DFT results

crystal, space group, case, method, remark, result, experiment
diamond-cubic Ge, Fd-3m, Ir on Ge's site, DD-RSH-CAM, "an unsure finite-size correction; spin-orbit coupling matters here, and is left out; less sure for a partly filled d or f shell; a charge may not be stable; this method missed its lab check", (+1/0) thermodynamic transition level above the valence band edge 0.10 eV; (+1/0) thermodynamic transition level below the conduction band edge 0.61 eV, -
diamond cubic Si, Fd-3m, "Se on Si's site, net spin 0 μB at charge +2 and 1 μB at charge +1", DFT-HSE06, -, (+2/+1) thermodynamic transition level above the valence band edge 0.53 eV; (+2/+1) thermodynamic transition level below the conduction band edge 0.60 eV, "Si (Fd-3m): defect level below the conduction band = 593.3 meV (for Se, double donor, +/2+, isolated, ground state 1s(A1)), defect level below the conduction band = 307 meV (for Se, substitutional double donor, neutral state D0 (0/+))"
o-HfO2, #29, Cu_Hf, DD-RSH-CAM, less sure for a partly filled d or f shell; the carriers may be the host's own; a charge may not be stable; this method missed its lab check, (+4/+3) thermodynamic transition level above the valence band edge 0.94 eV; (+4/+3) thermodynamic transition level below the conduction band edge 6.16 eV; (+3/+1) thermodynamic transition level above the valence band edge 1.35 eV; (+3/+1) thermodynamic transition level below the conduction band edge 5.76 eV, -
monoclinic ZrO2, -, W_Zr, G0W0 from r2SCAN + r2SCAN relaxation energies, "spin-orbit coupling matters here, and is left out; less sure for a partly filled d or f shell; the host's gap may be too narrow; not converged with the cell's size; not checked against measurements", (+2/+1) thermodynamic transition level above the valence band edge 2.93 eV, -